At the an optimally tuned hybrid (PBE-based, with a spin-orbit correction) level, SrCd2P2 (P-3m1) shows a calculated excess of the least direct gap over the band gap, by the optimally tuned hybrid of 0.00 eV.

At the DFT (PBEsol) level, Ni2SnP (Pnma, orthorhombic) shows a mean linear thermal expansion at 300 K in the full quasi-harmonic approximation by PBEsol of 10.7 10⁻⁶/K and a share of the other modes' expansion at 300 K that stiffening modes cancel, by PBEsol of 0.0 %.

According to PBEsol, for the best-conducting or the mean polarisation, LiGaAl (Cmmm) (wavelength: 250, thickness: 10) has an energy of the lowest plasmon for the best-conducting or the mean polarisation of 13.61 eV.

At the DFT (r2SCAN) level, silver thiocyanate (C2/c, monoclinic) shows an electronic permittivity of 4.41, a lowest optical vibration at Γ of 24 cm⁻¹ and a highest vibration at Γ, with the longitudinal shift of 2196 cm⁻¹.

According to r²SCAN+D4, averaged at 300 K, lithium hydroxide (P4/nmm, tetragonal) has a mean hole mass of 3.33 mₑ.

According to r²SCAN+rVV10, SrPb2Se3 (P-3m1, trigonal) (remark: without LO-TO splitting) has a top optical phonon of 169 cm-1.

According to r²SCAN+rVV10, MgGa2ZrN4 (R3m, rhombohedral) has an energy of formation of -1.10 eV/atom.

According to DFT (r2SCAN), Zr2TiMoGe2 (Immm, orthorhombic) has an energy of formation of -0.79 eV/atom.